First-principles data

When the reaction La* + F* + Sn(acac)2(g) → La(acac)* + SnF(acac)(g) at a top La atom (originally bonded to 9 F) on LaF3(0001) (1.33 nm² supercell) is calculated with r²SCAN+rVV10 (remark: not checked against measurements), the reaction energy of the ligand's uptake is -0.25 eV.
We ran rev-vdW-DF2//r²SCAN+rVV10 on the reaction ZnH* + F* + H2(g) → ZnH2* + HF(g) at a top Zn atom (originally bonded to 5 F) on ZnF2(110) (1.65 nm² supercell) (remark: not checked against measurements; a state may be metastable) and found that its reaction energy of the ligand's uptake is 1.24 eV.
We ran rev-vdW-DF2//r²SCAN+rVV10 on the reaction La(OCH3)2* + CH3OH(g) → La(OCH3)3* + H* (on O) at a top La atom (originally bonded to 6 O) on adsorbate-free hexagonal La2O3(0001) surface (1.20 nm² supercell) (remark: not checked against measurements) and found that its reaction energy of the ligand's uptake is -1.38 eV.
We ran rev-vdW-DF2//r²SCAN+rVV10 on the reaction Al* + F* + SiI4(g) → AlI* + SiFI3(g) at a top Al atom (originally bonded to 5 F) on α-AlF3(01-12), five-coordinated site (1.92 nm² supercell) (remark: not checked against measurements; a state may be metastable) and found that its reaction energy of the ligand's uptake is 0.50 eV.
When the reaction Y* + F* + Hacac(g) → Y(acac)* + HF(g) at a top Y atom (originally bonded to 3 O and 3 F) on fluorinated bixbyite Y2O3(111), F areal density 3.1 × 10¹⁴ cm⁻² (1.94 nm² supercell) is calculated with r²SCAN+rVV10 (remark: not checked against measurements; a state may be metastable), the reaction energy of the ligand's uptake is 0.29 eV.
When the reaction InBr2* + F* + SiBr4(g) → InBr3* + SiFBr3(g) at a top In atom (originally bonded to 6 F) on InF3(01-12) (1.17 nm² supercell) is calculated with ωB97M-V//r²SCAN+rVV10 (remark: not checked against measurements; a state may be metastable), the reaction energy of the ligand's uptake is -0.56 eV.
We ran RPBE//r²SCAN+rVV10 on the reaction Hf(OCH3)3* + F* + CH3OH(g) → Hf(OCH3)4* + HF(g) at a top Hf atom (originally bonded to 6 F) on HfF4(100) (1.52 nm² supercell) (remark: not checked against measurements; a state may be metastable) and found that its reaction energy of the ligand's uptake is 0.87 eV.
We ran RPBE//r²SCAN+rVV10 on the reaction Ti* + HCOOH(g) → Ti(HCOO)* + H* (on O) at a top Ti atom (originally bonded to 5 O) on (110) face of rutile TiO2 without adsorbates (1.15 nm² supercell) (remark: not checked against measurements; sensitive to the slab's thickness) and found that its reaction energy of the ligand's uptake is -0.80 eV.